Simulation summary

r2SCAN run on amorphous InGaZnO4 quenched at 3 K/ps, Ga atom (bonded to 4 O; 3.61 Å from the defect) at interstitial H (charge -1; as H on metal; nearest metals Zn at 1.7 Å, In at 1.8 Å, In at 2.8 Å, Ga at 3.3 Å and Zn at 3.5 Å) (remark: such values missed their lab check; a learned potential made the glass; usually not the lowest form at this charge) finished: ⁷¹Ga quadrupolar coupling constant C_Q = 14.7 MHz, asymmetry parameter η of the electric field gradient tensor = 0.62